Zn₂SiSe₄ in I4̄, tetragonal, temperature: 600, bands: hse06, carriers: holes, doping: 19 by derived from AMSET without the carriers' screening of phonons (r2SCAN's bands fitted to HSE06's, with spin-orbit coupling), and from the phonons' Boltzmann equation (r2SCAN+rVV10) => p-type zT_max at 600 K with κ_lat extrapolated from 300 K 0.197